DFT results

Within r²SCAN, the Si₂N dangling-bond center near the Si(001)–Si3N4 interface after F addition (4.4 Å into the amorphous Si3N4 from interface 1) (remark: one site in one model; the site was built around H, so may be tight; a lower structure may be missing; not checked against measurements) is found to have an E_B for F relative to F_i 4.5 Å into a-Si3N4 (E_F at Si VBM, E_B > 0 bound) of -1.01 eV, a F binding energy (positive if bound) relative to interstitial F 4.5 Å into amorphous Si3N4, Fermi level at mid-gap of Si of -1.77 eV and a F binding energy (positive if bound) relative to interstitial F 4.5 Å into amorphous Si3N4, Fermi level at the CBM of Si of -2.53 eV.